First-principles data

When a (0 1 0)-oriented surface of Sr₅N₂S₂ in C2/m (7.3 Å film) is calculated with HSE06, the IP is 3.34 eV.
When a neutral cesium vacancy in Cs₂MoCl₄I₂ in I4/mmm (36-atom cell, from the pure elements) is calculated with HSE06 (remark: doubtful: it includes the strain energy of another functional's geometry), the defect formation energy is 4.71 eV.
We ran PBEsol on the (100) surface of Na2ZnPH in P21/m (17.9 Å film) and found that its specific surface energy is 0.30 J/m².
When a neutral indium vacancy (site 3 of 6) in In₆GaP₅As₂ in Cm (42-atom cell, from the pure elements) is calculated with PBEsol (remark: doubtful), the defect formation energy is 2.76 eV.
We ran PBEsol on a (1 0 1)-oriented surface of BaSr₂Fe₂O₆ in I4/mmm (11.3 Å film) (remark: not the ground state) and found that its average DOS within approximately ±0.2 eV of the Fermi level is 0.340 states/eV per atom, its spin polarisation of the electronic states near the Fermi level is -66.14 % and its largest local magnetic moment (spin contribution) is 3.427 μ_B.
When a neutral selenium vacancy (site 2 of 5) in ordered HfS₀.₇₅Se₁.₂₅ in Pm (24-atom cell) is calculated with MS0 (remark: doubtful: the moment doesn't fit the electron count, so bands are partly filled on this k-mesh), the total spin magnetic moment of the cell is 1.776 μ_B and the largest local magnetic moment (spin contribution) is 0.261 μ_B.
We ran LDA on a (0 1 0)-oriented surface of NbFeP in Pnma (3.6 Å film) and found that its average DOS within approximately ±0.2 eV of the Fermi level is 1.091 states/eV per atom, its spin polarisation of the electronic states near the Fermi level is -21.68 % and its largest local magnetic moment (spin contribution) is 0.598 μ_B.
When an antimony dopant on a silicon site (next to 4 Mo, 3 Si and 3 Ti) in Ti₄Mo₂Si₅ in C2/c (1 in 20) is calculated with TM (remark: doubtful: it includes the strain energy of another functional's geometry), the substitution energy E_sub is 1.77 eV.
We ran HSE06 on a germanium dopant on an arsenic site in In₂Ga₂N₃As in P3m1 (1 in 4) and found that its average DOS within approximately ±0.4 eV of the Fermi level is 0.075 states/eV per atom.
When a (112̄0)-oriented surface of InScO₃ in R3m (5.1 Å film) is calculated with HSE06, the theoretical electronic band gap is 3.35 eV.
We ran HLE17 on a neutral ruthenium antisite on the platinum site in RuPtAgAl in F4̄3m (32-atom cell) and found that its average DOS within approximately ±0.4 eV of the Fermi level is 0.876 states/eV per atom.
We ran LDA on an arsenic dopant on a silicon site (site 3 of 5) in VCoNi₃Si₇ in Amm2 (1 in 14) and found that its average DOS within approximately ±0.4 eV of the Fermi level is 0.458 states/eV per atom.